DFT-r2SCAN gives the (11-2) surface plane of Y5Ir2O12 in C2/m, no. 12 (outermost layer O, subsurface IrO4, from the bulk band edges) an ionization potential (IP) of 4.7 eV.
r²SCAN+rVV10 gives the (106) surface of β-TeO2 in Pbca (ending in O (out of TeO) over TeO (out of TeO2), O, O (out of TeO2), Te (out of TeO) and TeO) a γ_surf of 0.3 J m⁻².
r²SCAN with HSE06 band edges gives Zr on Y's site in Y2SiO5 in P21/c (site 4e at 0.03 0.13 0.23) a zero-phonon line (ZPL) for hole capture at q = 0 of 5.20 eV, a Franck–Condon shift for hole capture at charge 0 of 1.20 eV, a mean phonon energy ħω for hole capture at q = 0 of 65 meV, a lower-bound estimate of the Huang–Rhys parameter S for hole trapping in charge state 0 of 18.5, a classical NMP hole-capture barrier (initial charge state 0) of 3.36 eV and a peak emission energy Eem for hole capture at charge 0 (if radiative) of 4.01 eV.
DFT-r2SCAN gives the (111) surface of UV2Al20 in Fd-3m (ending in 6 Al over 3 Al) a workfunction of 4.3 eV.
DFT-r2SCAN gives the (100) surface plane of Lu2Si2O7 in P4_32_12, no. 96 (outermost layer O (out of LuSiO2), subsurface half a layer of O, half a layer of O and LuSiO) a γ_surf of 1.8 J m⁻².
DFT-r2SCAN predicts that the (011) surface plane of BaMg2O3 in Immm, no. 71 (outermost layer half a layer of Ba, subsurface O, from the bulk band edges) has an ionization potential (IP) of 3.5 eV.
DFT-r2SCAN gives the (013) surface of NdGeSi in Imma (ending in Si over Ge) a γ_surf of 0.7 J m⁻².
r²SCAN+rVV10 gives the (010) surface plane of Y6Bi5Se in C2/m, no. 12 (outermost layer Y2Bi2, subsurface Y2BiSe) a γ_surf of 1.2 J m⁻².